{"compound": "Tb2O2S", "space_group": "P-3m1", "method": "r2SCAN", "vibrational Helmholtz energy A_vib at 50 K [meV atom⁻¹]": 50, "vibrational Helmholtz energy A_vib at 100 K [meV atom⁻¹]": 48, "vibrational Helmholtz energy A_vib at 200 K [meV atom⁻¹]": 36, "vibrational Helmholtz energy A_vib at 298 K [meV atom⁻¹]": 15, "vibrational Helmholtz energy A_vib at 600 K [meV atom⁻¹]": -88, "vibrational Helmholtz energy A_vib at 1000 K [meV atom⁻¹]": -283}
{"compound": "Ag2 Hf1 O6 Te1", "space_group": "R3", "system": "hole carriers", "method": "r²SCAN + spin-orbit coupling", "remark": "The undoped crystal's own electrons and holes change the coefficient by 10 μV/K or more up to 10¹⁹ per cm³ at 900 K, and the second set's often at heavier doping and lower temperature too. Those values, of which some even have their sign reversed, hang on the gap, and on giving electrons and holes the same relaxation time. r2SCAN usually makes a gap too narrow. HSE06 gives these bands a gap of 2.31 eV", "S (300 K, doping 1e+18 cm⁻³) [uV/K]": 781, "S (300 K, doping 1e+19 cm⁻³) [uV/K]": 583, "S (300 K, doping 1e+20 cm⁻³) [uV/K]": 385, "S (300 K, doping 1e+21 cm⁻³) [uV/K]": 191}
{"compound": "cubic caesium lead fluoride", "space_group": "Pm3̄m", "system": "n-type carriers", "method": "HSE06 + spin-orbit coupling", "maximum S²σ/τ at 300 K [×10¹⁰ W/(m K² s)]": 2.5, "maximum S²σ/τ at 600 K [×10¹⁰ W/(m K² s)]": 6.9, "maximum S²σ/τ at 900 K [×10¹⁰ W/(m K² s)]": 12}
{"compound": "Cu1 F4 Sr1", "space_group": "I4/mcm", "method": "PBEsol+U", "high-frequency dielectric constant": 2.47, "vibrational part of the static dielectric constant": 4.55, "refractive index (RI)": 1.57, "birefringence magnitude": 0.035, "below-bandgap Fresnel reflectance": 0.049, "electronic polarizability [Å³ per formula unit]": 6.60}